crystal  case  method  remark  polymorph energy of the bulk from which the slab was cut, measured from the monoclinic (P21/c) bulk [meV per cation]
free-standing HfO2 slab (parent phase: polar orthorhombic Pca21, orientation: (001), cation layers: 8)  polar direction [001], H2O taken up on top and bottom (2 each per 26 Å² cell), faces identified by the polarization of the freshly cut slab  r2SCAN on r2SCAN+rVV10 geometries  not checked against measurements  61.7
free-standing ZrO2 slab (parent phase: polar orthorhombic Pca21, orientation: (001), cation layers: 6)  polar axis c, with 1 × (3 O replaced by 2 N) on each face per 27 Å² cell, faces named by its polarization as cut  r2SCAN+rVV10  not checked against measurements  34.8